DFT results

crystal & symmetry & system & method & lowest zone-center optical phonon frequency (negative if imaginary) [1/cm] \\
\hline
pentacopper silicide & No. 189 & - & WC & 121.1 \\
CdZn3SeTe3 & R3m & - & PET-OMAD-S (machine-learned potential) & 29.72 \\
ω-zirconium & No. 191 & - & EAM (force field) & -63.99 \\
Hf1 S3 Te1 Zr1 & No. 156 & +0.5% biaxial strain in the (0001) plane & rVV10 & 18.21 \\